Simulation summary

compound; space group; case; method; remark; energy relative to the ferromagnetically initialized state [meV per Co atom]
CoMgSr₃O₆; R3̄c; AFM, alternating (0001) planes; DFT (r2SCAN); doubtful: it includes the strain energy of another functional's geometry; 9.54
fcc Co; -; non-spin-polarized; DFT (PBE); doubtful: it includes the strain energy of another functional's geometry; 180.9
CoGeO₃; C2/c; non-spin-polarized; MS2; doubtful: it includes the strain energy of another functional's geometry; 747.9
PtCo; P6₃/mmc; non-spin-polarized; DFT (LDA); doubtful: it includes the strain energy of another functional's geometry; 271.4
CoAl; R-3m; spins alternating (11-20) planes; DFT (LDA); doubtful: it includes the strain energy of another functional's geometry; -13.61
Pd₂Co₃; I4/mmm; non-spin-polarized; DFT (LDA); doubtful: it includes the strain energy of another functional's geometry; 289.7
Ag2Co2AlGaO6; Pmm2; no spin; DFT (r2SCAN); doubtful: it includes the strain energy of another functional's geometry; 1169
AlAg₂Co; P3m1; non-spin-polarized; DFT (LDA); doubtful: it includes the strain energy of another functional's geometry; -13.63
Co₂LaBaO₆; P4/mmm; non-spin-polarized; DFT (PBE); doubtful: it includes the strain energy of another functional's geometry; 287.6
Sn₂Co₃S₂; R3̄m; non-spin-polarized; DFT (PBEsol); -; 11.88
ZnCo₂O₃; C2/m; non-spin-polarized; DFT (PBEsol); doubtful: it includes the strain energy of another functional's geometry; 353.4
SnCoAg₂O₄; C2/m; AFM, alternating (110) planes; DFT (LDA); doubtful: it includes the strain energy of another functional's geometry; -32.21